{"compound": "AgPbBi2Te4", "space_group": "P2/m", "system": "2 GPa", "method": "PET-MAD-S 1.6 (machine-learned potential)", "cell volume per atom [A^3/atom]": 30.9}